Calculated properties

crystal; space group; system; theory; remark; calculated lowest direct band-gap energy E_dir [eV]
monoclinic AuAlS2; P2/c; under uniaxial strain of +0.75% in the [001] direction; r2SCAN+rVV10; -; 1.675
Al3AsSb2; I-4m2; +3% uniaxial strain along [001]; WC; -; 0.774
tetragonal Na4OBrI; I4mm; -; HSE06; -; 3.540
tetragonal ordered Mg0.5Zn0.5PbSe2; P-42m; keeping the MgCd2ZnSe4 lattice; HSEsol; -; 1.021
tetragonal LiZnPO4; I-4; under uniaxial strain of +0.5% in the [100] direction; HSE06; -; 7.154
ZnAl2O4 spinel; -; under uniaxial strain of -1.5% in the [110] direction; r2SCAN; -; 4.754
cubic Sr3PbO4; Pm-3m; -; PBEsol; -; 1.472
orthorhombic Pb4CdTe5; Immm; -; PBEsol; doubtful: the gap is so narrow that the bands may be crossed or inverted; 0.823
monoclinic Ag2CdGeSe2Te2; C2; under uniaxial strain of +1% in the [010] direction; HSE06; -; 0.721
rhombohedral RbAgBr2; R-3m; keeping the RbKBr2 lattice; r2SCAN+SOC; -; 2.569
monoclinic CdGe2Cl6; C2/m; -; LDA; -; 2.911
ZnLi2SiS4; Pmn21; -; HSE06; -; 4.137
tetragonal CsCuC2; P4_2/mmc; under uniaxial strain of -0.75% in the [110] direction; HSE06; -; 2.855
monoclinic Na2Cd2SSe2; C2/m; -; HSE06; -; 2.163
monoclinic RbSnH; P2_1/m; keeping the KSnH lattice; HISS+SOC; -; 1.216
orthorhombic HfPbO4; Pmmm; keeping the HfSnO4 lattice; HSE06; -; 2.509